Calculated properties

Formula; Symmetry; System; Functional; Remark; Result
amorphous oxide with a metal composition of In:Ga:Zn = 3:2:1; -; "O atom (bonded to 1 In and 2 Ga; 3.52 Å from the defect) at interstitial H (charge -1; as a hydroxyl; nearest metals In at 2.6 Å, Ga at 2.6 Å, In at 2.6 Å, In at 2.6 Å and Ga at 2.9 Å)"; DFT (r2SCAN); "not checked against measurements; a learned potential made the glass; it may ionize in a larger cell; metals trap two of the electrons, and in HSE06 such forms are almost never as stable as charge +1; without the cell's charged background, about 0.2 eV higher per unit of positive charge; with the core hole its sign may differ"; "initial-state O 1s binding-energy shift (relative to its element's mean in the defect-free film) -0.02 eV; initial-state O 1s binding-energy shift (relative to the same atom without the defect) -0.08 eV"
perovskite CaTiO3 with 1 La for Ca and 1 Na for Ca in 8 formula units; -; lowest arrangement found, stress-free, space group Pm, pseudocubic axes a ≤ b ≤ c; DFT-PBEsol; not checked against measurements; "lattice constant a 3.811 Å; lattice constant b 3.815 Å; lattice constant c 3.832 Å; volume per formula unit 55.71 Å³"
cubic scandium sesquioxide; -; F substituting for O next to the H interstitial, charge -1, C1 symmetry, local vibrational mode: the 2nd highest of 3; HSE06 at r²SCAN's lattice; -; harmonic wavenumber (80-site cell, one k-point) 1303 cm-1
second intermediate in the aqueous oxidation of the Si-P bond of SiH2(OH)-PH2 (a cluster model of phosphorus-doped silicon) by H2O2; -; "3 further explicit waters, etchant at 1 mol/L, multistep oxidation; at this point: adduct"; ωB97M-V/SMD//B3LYP-D4; -; intrinsic atomic orbital charge on the leaving P -0.17 e
(Mg, Sn)-codoped w-AlN with Mg on 25% and Sn on 25% of cation sites; -; 0 GPa, one Al₂₄Mg₁₂Sn₁₂N₄₈ quasirandom supercell, spatially uniform +P to −P switching through P6_3/mmc; HSE06 on r²SCAN+rVV10 geometries; not checked against measurements; switching barrier 209.0 meV per formula unit
hydroxylated α-Al₂O₃(0001) slab carrying 15.3 bridging OH groups per square nanometer of surface; -; "C atom (in a molecule with no bond to the surface; bonded to 2 C and S) of intact adsorbed PhSH, 0.73 nm⁻² coverage"; r²SCAN on r²SCAN+rVV10 geometries; -; "Bader charge of C (ground state) -0.21 e; Bader charge of C (with the core hole, counting its charge) -1.24 e; adsorbate's gain of Bader electrons with the core hole (which overstates the charge transfer) 0.09"
silicon-doped, cation-deficient AlN, hexagonal BN-like polymorph with planarity enforced, 6.25% dopant and 2.08% compensating vacancies on cation sites; -; on a wurtzite-phase (0001) template at 0% epitaxial strain, single quasirandom Al₄₄Si₃N₄₈ supercell; HSE06 on r²SCAN+rVV10 geometries; this method missed its lab check; computed band gap (counting any defect levels) 4.64 eV
reaction Zr(cyclo[CCHCHCHCH])Cl3* → ZrCl3* + cyclo[CCHCHCHCH]* on Al-terminated D023-ZrAl3(110); -; -; RPBE//rev-vdW-DF2; -; activation barrier from the adsorbed reactant 1.13 eV
InAs(110) (clean surface); -; "surface In atom (bonded to 3 As, and to N of the adsorbate; 0.3 Å below the adsorbate-free surface's top heavy atom; one of 2 alike) beside the adsorbed product of the step N2H4 → NHNH2* + H* (N2H4 dissociates at a bond to H), 0.64 nm⁻² coverage"; r²SCAN on r²SCAN+rVV10 geometries; the product may have lower forms; "Bader charge of In (ground state) 1.00 e; Bader charge of In (with the core hole, counting its charge) 1.13 e; range of the initial-state In 3d5/2 shifts over the like atoms (highest less lowest) 0.15 eV"
ordered Mg₀.₂₅Zn₀.₇₅Se; P-43m; Ge substituting for Mg, ordered phase of the alloy; hybrid DFT (HSE06); a charge may not be stable; emission width at 300 K (electron capture at charge +2) 0.44 eV
InN(000-1)-(2×2)-In_ad, clean surface; -; "reaction N2H4(g) → NH2* + NH2* (dissociative adsorption; NH2 goes to the In adatom and NH2 to the N rest atom) at an adatom and the nearest rest atom (bare In and bare N), in-plane supercell area 1.30 nm²"; HSE06-D3(BJ)//r²SCAN+rVV10; r2SCAN+rVV10 missed its lab check on barriers; "activation barrier (from the adsorbed state) 1.58 eV; transition-state energy (relative to the separated reactants) 0.03 eV; reverse barrier 2.59 eV"
β-Si3N4(0001) with 6.0 F and 6.0 NH per nm²; -; recoil ejection of H from the surface, kick 50° from the outward normal at a random open azimuth to the H atom, which has 1 H-N bond to the surface and lies 0.45 Å below the highest atom, 1.50 nm² cell at 0 K, one trajectory after a recoil of 7.674 eV; r²SCAN molecular dynamics; -; "rise of the H (at 2.5 fs) 0.52 Å; rise of the H (at 14.07 fs) 1.00 Å; rise of the H (at 23.62 fs) 1.52 Å; rise of the H (at 29.57 fs) 2.03 Å; rise of the H (at 34.5 fs) 2.53 Å; rise of the H (at 39.26 fs) 3.03 Å"
bulk ZrO2; P21/c; etch reaction ZrO2(s) + 4 CH3SH(g) → Zr(SCH3)4(g) + 2 H2O(g); RPBE//r²SCAN+rVV10; only r2SCAN+rVV10 has a lab check's verdict; overall reaction energy per atom removed 2.46 eV
migration of atomic fluorine out toward the stepped (211) face of iridium; -; adsorbed fluorine at 9.6 atoms per nm² (7 per cell), only the most loosely bound atom below the surface, moving from its most favorable site between 2.15 and 4.3 Å deep to the most favorable one at most 2.15 Å deep; r²SCAN+rVV10 + harmonic transition-state theory on rescaled rev-vdW-DF2 geometries and vibrations; "not checked against measurements; the saddle leads to a state with a displaced host atom"; "log10 of the rate constant in s⁻¹ (200 °C) 10.1; log10 of the rate constant in s⁻¹ (300 °C) 10.6; log10 of the rate constant in s⁻¹ (400 °C) 11.0"
Si vacancy with added 3 H near the interface of SiO2 on the polar faces of 4H-SiC; -; in the 4H-SiC, 0.7 Å away from interface 1 with SiO₂, Si face (0001); hybrid DFT (HSE06); "one site in one model; the defect moves or rebonds away from this site; includes a wider rearrangement of the stack; not checked against measurements"; "binding energy (positive if bound) relative to 3 separate atoms of interstitial H 7.0 Å into the 4H-SiC (Fermi level at the VBM of 4H-SiC) 2.99 eV; binding energy (positive if bound) relative to 3 separate atoms of interstitial H 7.0 Å into the 4H-SiC (Fermi level at mid-gap of 4H-SiC) 10.44 eV"
unsaturated bond on a Ge atom bonded to three other Ge atoms, close to the interface of HfO₂ on Ge(001); -; 0.7 Å into the Ge from interface 2, the lower (001) face of Ge against HfO2, total charge 0, reaction: Ge-H + HF → Ge-F + H2; RPBE; "one path at one site in one model; an end point may not be fully relaxed; the path dips below its start; not checked against measurements"; energy of the initial state relative to the neutral passivated site alone and HF in the gas -0.26 eV